Simulation summary

When intermetallic GdRhIn₅ (P4/mmm, No. 123) is calculated with r2SCAN, the volume is 23.0 Å³/atom.
When AgCd₂GaSe₂S₂ (Cm, No. 8) (start: HSE06) is calculated with G₀W₀@HSE06, the least direct gap by G0W0 from HSE06 is 1.45 eV and the excess of the least direct gap over the band gap by G0W0 from HSE06 is 0.00 eV.
We ran HSE06+D3 on CuPt-ordered GaAlAs₂ and found that its formation energy is -0.48 eV/atom.
When BiSnO₂Br (Cmcm, No. 63) is calculated with r2SCAN+rVV10, the density is 7.61 g/cm³, the energy above competing phases is 69 meV/atom and the cohesive energy is 3.96 eV/atom.
We ran r2SCAN on Gd3Hg5 (Cmcm) and found that its formation energy is -0.51 eV/atom.
When zincblende gallium arsenide(110) surface (F-43m, No. 216) is calculated with RPBE, the adsorption energy of C by RPBE is 4.26 eV.
We ran r2SCAN on lithium aluminum selenide(010) surface (Pna2₁, No. 33) and found that its ionization energy is 6.44 eV.
We ran HSE06 on cadmium zinc oxide (Cd₁₅ZnO₁₆) (Im-3m, No. 229) and found that its volume is 12.8 Å³/atom.
When copper molybdenum oxide (Cu₂MoO₅) (C2/m, No. 12) is calculated with HSE06, the volume is 13.8 Å³/atom.
When NaYTe2 (R-3m) is calculated with HSE06, the theoretical least direct gap is 2.98 eV and the theoretical band gap with spin-orbit coupling is 1.54 eV.
We ran r2SCAN+rVV10 on orthorhombic tin selenide (Pnma, No. 62) and found that its density is 6.04 g/cm³, its energy above competing phases is -91 meV/atom and its cohesive energy is 3.56 eV/atom. In the lab, SnSe (Pnma) shows a density of 6.18 g/cm³ (orthorhombic) and a cohesive energy of 619 kJ/mol (heats of formation).
We ran r2SCAN on sodium lithium chloride (Na₂LiCl₃) (P-3m1, No. 164) and found that its net magnetic moment is 0.00 μB/atom.